C11H16N2O5S in P-1, no. 2 by DFT-HSE06 -> calculated lowest direct bandgap 3.11 eV, bandgap calculated with spin–orbit coupling (SOC) 3.04 eV